Computed values

MACE-MPA-0 (machine-learned potential) predicts that Al3Ga4N4As3 (space group Imm2) (remark: doubtful: it relaxed to a cell whose proportions differ from the given one's by over 8%) has an elastic Debye temperature of 371.6 K.
MS-B86bl gives ZnTiBr6 (space group R-3) a mean electron mass of 1.26 m_e.
r²SCAN+SOC predicts that fluorite-type AuIn2 (+3.6% [001]/[110] shear strain) (remark: doubtful: the k-mesh, or the interpolation on it, may be too coarse) has a density of states within about 0.2 eV of the Fermi level of 0.328 states/eV per atom and a mean Fermi velocity of 11.32 10⁵ m/s.
r²SCAN predicts that Li2ScAlO4 (space group R-3m) has a density of 2.786 g/cm³, a mean distance to the nearest neighbour of 1.831 Å, a lattice constant a of 3.037 Å, a lattice constant c of 67.05 Å and a mean distance from the Li site to its 2 nearest neighbours of 1.764 Å.